an adatom of Ni on free-standing monolayer GaS
functional: HSE
remark: such sites, shapes and spins missed their lab check
minimum Ni–S distance for defect charge -1: 2.10 Å
z(Ni) − z(outer atomic plane), charge state q = -1: 0.23 Å
Q_B(Ni) at q = -1: 0.11 e
overall spin moment when the charge is -2: 0.0 μB
minimum Ni–S distance for defect charge -2: 2.12 Å
z(Ni) − z(outer atomic plane), charge state q = -2: 0.24 Å